Simulation summary

Within GFN1-xTB (tight binding), AuNb7 (P4/mmm, no. 123) (at 16 GPa) (remark: doubtful: it relaxed to a cell whose proportions differ from the given one's by over 8%) is found to have a volume of 16.2 Å³ per atom. Within BEEF-vdW, AgO3Ru (Pmmm, no. 47) is found to have a volume of 12.6 Å³ per atom. Within WC, Cd4MgSe5 (I-4m2, no. 119) is found to have a volume of 28.0 Å³ per atom. BeCdS4Zn2 (P3m1, no. 156) was studied in DFT-PBEsol, where its volume equals 19.2 Å³ per atom.